Computed values

Pt3Au2 (R-3m) was studied in DFT-r2SCAN, where its mean density of states in a window of roughly ±0.2 eV centred on E_F equals 0.942 states/eV per atom.

A (100)-oriented surface of TiAl8 (I4/mmm) (8.6 Å film) was studied in DFT-r2SCAN (remark: doubtful), where its mean density of states in a window of roughly ±0.2 eV centred on E_F equals 0.596 states/eV per atom.

Within r²SCAN+SOC, a (100)-oriented surface of V4WRu (Cmmm) (6.3 Å film) is found to have a mean density of states in a window of roughly ±0.2 eV centred on E_F of 1.151 states/eV per atom.

Within DFT-r2SCAN, a (001)-oriented surface of Ag2PO4 (Fddd) (11.8 Å film) is found to have a mean density of states in a window of roughly ±0.2 eV centred on E_F of 0.420 states/eV per atom.